Computed values

- BiCuS2 [R-3m]: derived from a calculation of effective masses (r2SCAN on HSE06's structure, without spin-orbit coupling) complexity factor of the electrons 4.3
- Ba$_{3}$O$_{7}$Sn$_{2}$ [I4/mmm, tetragonal]: DFT-r2SCAN volume 15.5 Å³ per atom
- NaLiZn2P2 [Pmc21]: r2SCAN+rVV10 magnetic moment 0.00 μB per atom
- F$_{6}$IrNa$_{2}$Tl [R3, rhombohedral]: r2SCANh theoretical least direct gap 3.90 eV, density 6.34 g/cm³